First-principles data

compound; space group; case; method; remark; result
SnZnHgS4; I-4; -4.5% uniaxial strain along [110]; GGA-PBEsol; -; "strain energy per atom 6.828 meV per atom; uniaxial stress σ (positive in tension) -2.022 GPa"
InGa2PBi2; I-4m2; +1.5% biaxial strain in the (001) plane; PET-OMAD-S (machine-learned potential); -; "strain energy per atom 2.128 meV per atom; mean in-plane stress σ_∥ (positive = tensile) 0.768 GPa"
Nb3TaP4; Pmm2; +2.4% biaxial strain in the (010) plane, other dimensions held; r²SCAN; doubtful; strain energy per atom 23.55 meV per atom
RbPb2PBr2; P-6m2; +2% biaxial strain in the (0001) plane, other dimensions held; GGA-PBEsol; -; "strain energy per atom 4.768 meV per atom; mean in-plane stress σ_∥ (positive = tensile) 1.230 GPa"
Ge5C3; P-43m; -1% uniaxial strain along [001]; GFN1-xTB (tight binding); -; "strain energy per atom 0.651 meV per atom; uniaxial stress σ (positive in tension) -1.373 GPa"
double perovskite WMgBa2O6; -; +1.6% biaxial strain in the (001) plane, other dimensions held; GGA-PBEsol; -; "strain energy per atom 5.691 meV per atom; mean in-plane stress σ_∥ (positive = tensile) 4.524 GPa"
Al2GaInN4; Cm; +2.4% uniaxial strain along [010]; GGA-PBEsol; -; "strain energy per atom 5.122 meV per atom; uniaxial stress σ (positive in tension) 5.803 GPa"
In3PAsSb; Cm; +2.25% biaxial strain in the (001) plane; GGA-PBE; -; "strain energy per atom 7.375 meV per atom; mean in-plane stress σ_∥ (positive = tensile) 1.662 GPa"
columbite TiO2; -; +1% uniaxial strain along [001], other dimensions held; vdW-DF-C09; -; "strain energy per atom 1.172 meV per atom; uniaxial stress σ (positive in tension) 3.667 GPa"
Sn2CdPbS4; C2/m; -0.75% biaxial strain in the (100) plane; MACE-MPA-0 (machine-learned potential); -; "strain energy per atom 0.494 meV per atom; mean in-plane stress σ_∥ (positive = tensile) -0.419 GPa"
RuHfBa2O6; Fm-3m; +1.5% uniaxial strain along [001], other dimensions held; MACE-MPA-0 (machine-learned potential); -; "strain energy per atom 2.709 meV per atom; uniaxial stress σ (positive in tension) 3.999 GPa"
monoclinic GaInO3; -; -1.5% uniaxial strain along [010], other dimensions held; PET-OMAD-S (machine-learned potential); -; "strain energy per atom 2.499 meV per atom; uniaxial stress σ (positive in tension) -4.358 GPa"